Fe3Ga2 (space group P4/mmm) by r²SCAN → ρ 8.09 g/cm^3, decomposition energy ΔEd (compound minus competing phases) 18 meV per atom, cohesion energy 4.04 eV per atom, N(EF) 0.38 per eV per atom
MnCo2B (space group Pnma, No. 62), (010)-oriented surface by r²SCAN → E_surf 2.63 J m-2